r2SCAN gives Pt2Mo-type VNi2 (Immm) ((001) plane strained biaxially by -0.8%) a density of states within about 0.2 eV of the Fermi level of 0.792 states/eV per atom, a mean Fermi velocity of 3.706 10⁵ m/s, an energy relative to the unstrained cell of 1.972 meV/atom and a mean in-plane stress, positive in tension of -3.710 GPa.
PBEsol+DMFT gives CrMn2Ga (Fm-3m) a largest lasting moment of a d shell in the paramagnet of 4.110 μB and a largest instantaneous moment of a d shell of 4.244 μB.
SCAN+rVV10 predicts that Sc2SbTe (R-3m) has a formation energy of -1.2 eV/atom.
PBEsol predicts that ordered In0.5Al0.25Ga0.25Te (C2) has a calculated band gap of 0.0 eV.